First-principles data

## orthorhombic GaF₃ (gallium(III) fluoride) [Cmcm], neutral F vacancy (VF) (site 4 of 4), 24-atom host supercell
evGW@r2SCAN results
theoretical maximum gap around the Fermi energy: 5.356 eV
theoretical highest occupied to lowest unoccupied eigenvalue gap: 4.016 eV
observed: undoped GaF3 (R-3c): band gap 9.8 eV